* H interstitial defect in the vicinity of the nitrided SiO2/4H-SiC{0001} polar-face interface, 4.9 Å into the 4H-SiC from interface 1, the Si face, (0001), of 4H-SiC against nitrided SiO2, bonded to 1 C + 1 Si at charge +1, bonded to 2 Si at charge -1: HISS (remark: one site in one model; shallow levels aren't counted; its depth differs with its charge) thermodynamically stable charge state with E_F at the 4H-SiC valence band maximum 1 e, most stable charge state when E_F lies at the CBM of 4H-SiC -1 e
* O vacancy near where Al2O3 meets the (0001) face of 4H-SiC, interface 1 between 4H-SiC (Si face, (0001)) and amorphous Al2O3, 5.9 Å into the Al2O3, 3 Al nearest neighbours: TASK (remark: one site in one model; shallow levels aren't counted; includes a wider rearrangement of the stack; a lower structure may be missing) thermodynamically stable charge state with E_F at the 4H-SiC valence band maximum 2 e, most stable charge state when E_F lies at the CBM of 4H-SiC 0.00 e